{"formula": "β-molybdenum disilicide", "case": "interstitial lithium", "xc": "HSE06 + a hydrogenic model with r2SCAN's band mass", "remark": "an unsure finite-size correction; a lower state may be missing; this method missed its lab check", "transition level above valence band (+1/0) [eV]": 0.54, "transition level below conduction band (+1/0) [eV]": 0.00}
{"formula": "α-cristobalite SiO2(101) with 4.9 NH2 per nm²", "case": "band of the symmetric N-H stretch of weakly hydrogen-bonded NH2 bonded to Si (the higher in wavenumber of 2 such; 3 modes per cell) at the reacting site before the step N-H* + HfCl4 → N-HfCl3* + HCl, 1.6 nm² cell", "xc": "PBEsol", "remark": "not checked against measurements; one of several forms of this termination; rough, from few k-points", "infrared intensity (per cell, summed over both in-plane directions) [km/mol]": 1100}